First-principles data

The (0001) facet of Co2Fe3 (R-3m) (thickness t = 4.1 Å) was studied in DFT (PBE) (remark: doubtful), where its density of states within about 0.2 eV of the Fermi level equals 0.711 states/eV per atom and its spin polarisation near the Fermi level equals -53.93 %.
MoWGeSi3 (Amm2) was studied in PW91 (remark: doubtful), where its density of states within about 0.2 eV of the Fermi level equals 0.098 states/eV per atom.
Within vdW-DF-C09, NbWMoS6 (Cm) is found to have a density of states within about 0.2 eV of the Fermi level of 0.335 states/eV per atom.
Within DFT (PBEsol), Rh2LiAs (Fm-3m) is found to have a density of states within about 0.2 eV of the Fermi level of 0.547 states/eV per atom and a mean Fermi velocity of 2.906 10⁵ m/s.
Within DFT (PBE), a thin (110)-oriented layer of V4Ta (~8 Å thick ({321} of the parent cubic lattice), outermost V replaced by Nb) is found to have a density of states within about 0.2 eV of the Fermi level of 1.359 states/eV per atom.
Within DFT (PBEsol), the (100) facet of Cd3Os4Si3 (C2/m) (thickness t = 14.0 Å) is found to have a density of states within about 0.2 eV of the Fermi level of 0.755 states/eV per atom.
The (11-20) facet of Nb2CN (R-3m) (thickness t = 6.3 Å) was studied in r2SCAN meta-GGA, where its density of states within about 0.2 eV of the Fermi level equals 0.531 states/eV per atom.
Within r2SCAN+SOC, the (110) facet of BiPb (P4/mmm) (thickness t = 12.5 Å) (remark: doubtful) is found to have a density of states within about 0.2 eV of the Fermi level of 0.538 states/eV per atom.
Within DFT-LDA, SbGaSe2Te (C2/m) is found to have a density of states within about 0.2 eV of the Fermi level of 0.324 states/eV per atom.
Within PBE+D3(BJ), a sheet of TiSSe (P3m1) (2 layers) is found to have a density of states within about 0.2 eV of the Fermi level of 0.245 states/eV per atom.
SnHfS2Te2 (Pm) was studied in PBE+D3(BJ), where its density of states within about 0.2 eV of the Fermi level equals 0.277 states/eV per atom.
A thin (001)-oriented layer of CuSr2O4 (~12 Å thick, indexed on the ordered crystal's axes, outermost Sr replaced by Pb) was studied in r2SCAN meta-GGA (remark: doubtful), where its density of states within about 0.2 eV of the Fermi level equals 0.290 states/eV per atom.
Within optB88-vdW, the (0001) facet of hcp zirconium (thickness t = 10.2 Å) is found to have a density of states within about 0.2 eV of the Fermi level of 1.551 states/eV per atom.
Within r2SCAN+D3(BJ), the (11-20) facet of Sb2InP3 (P-6m2) (thickness t = 4.6 Å) (remark: doubtful) is found to have a density of states within about 0.2 eV of the Fermi level of 0.449 states/eV per atom.
The (100) surface of CeNi2B2C (I4/mmm) (5.4 Å film) was studied in DFT (PBEsol) (remark: doubtful), where its density of states within about 0.2 eV of the Fermi level equals 1.404 states/eV per atom.
Within LDA (VWN), La3Ga (Pm-3m) is found to have a density of states within about 0.2 eV of the Fermi level of 1.363 states/eV per atom and a mean Fermi velocity of 3.093 10⁵ m/s.
The (10-10) facet of NiPdSi (P-62m) (thickness t = 5.3 Å) was studied in DFT (PBEsol), where its density of states within about 0.2 eV of the Fermi level equals 0.423 states/eV per atom.
Within r2SCAN+SOC, the (100) facet of body-centered tetragonal indium (thickness t = 16.8 Å) is found to have a density of states within about 0.2 eV of the Fermi level of 0.379 states/eV per atom.
Within optB88-vdW, the (100) facet of umangite (Cu3Se2) (thickness t = 6.4 Å) is found to have a density of states within about 0.2 eV of the Fermi level of 0.778 states/eV per atom.
The (110) surface of B2 YAu (Pm-3m) (10.2 Å film) was studied in revPBE, where its density of states within about 0.2 eV of the Fermi level equals 0.785 states/eV per atom.
In the lab, FeRu2Si (Fm-3m) shows an ordered moment of 3.7 μB (Heusler, L21/B2, for Fe, 4.2 K). Within r2SCAN meta-GGA, L21 FeRu2Si is found to have a density of states within about 0.2 eV of the Fermi level of 0.467 states/eV per atom, a mean Fermi velocity of 4.100 10⁵ m/s, a spin polarisation near the Fermi level of 72.82 % and a largest spin moment on one atom of 3.205 μB.
Within WC, a sheet of 3R-TaS2 (R3m) (2 layers) is found to have a density of states within about 0.2 eV of the Fermi level of 0.736 states/eV per atom.
Within r2SCAN+rVV10, the (100) facet of PtIrGe2 (Pmn2_1) (thickness t = 7.4 Å) is found to have a density of states within about 0.2 eV of the Fermi level of 0.515 states/eV per atom.
Within DFT-LDA, a thin (001)-oriented layer of MoW2 (~14 Å thick, outermost W replaced by Ta) is found to have a density of states within about 0.2 eV of the Fermi level of 0.942 states/eV per atom.
Within DFT (PBEsol), the (110) facet of alpha-BiLi (thickness t = 4.7 Å) is found to have a density of states within about 0.2 eV of the Fermi level of 0.415 states/eV per atom.
Within DFT (PBEsol), the (10-10) facet of Re2N (P6_3/mmc) (thickness t = 7.4 Å) is found to have a density of states within about 0.2 eV of the Fermi level of 0.648 states/eV per atom.
Within RPBE, the (110) facet of ZnIrHfCa (F-43m) (thickness t = 4.7 Å) is found to have a density of states within about 0.2 eV of the Fermi level of 0.959 states/eV per atom.
1T-titanium diselenide (P-3m1) was studied in r2SCAN+rVV10, where its density of states within about 0.2 eV of the Fermi level equals 0.243 states/eV per atom and its mean Fermi velocity equals 3.981 10⁵ m/s.
Within DFT (PBEsol), the (010) facet of PtGe2 (platinum digermanide) (Pnnm) (thickness t = 15.5 Å) is found to have a density of states within about 0.2 eV of the Fermi level of 0.442 states/eV per atom.
The (110) facet of Ni2PtFe (Pmmm) (thickness t = 4.2 Å) was studied in r2SCAN meta-GGA, where its density of states within about 0.2 eV of the Fermi level equals 0.757 states/eV per atom, its spin polarisation near the Fermi level equals -52.61 % and its largest spin moment on one atom equals 3.267 μB.
The (100) facet of TaLaSr2As4 (C2/m) (thickness t = 21.4 Å) was studied in r2SCAN meta-GGA (remark: doubtful), where its density of states within about 0.2 eV of the Fermi level equals 0.221 states/eV per atom.
Within DFT (PBE), the (100) facet of Ni2Pt (Immm) (thickness t = 5.3 Å) is found to have a density of states within about 0.2 eV of the Fermi level of 1.925 states/eV per atom, a spin polarisation near the Fermi level of -77.19 % and a largest spin moment on one atom of 0.853 μB.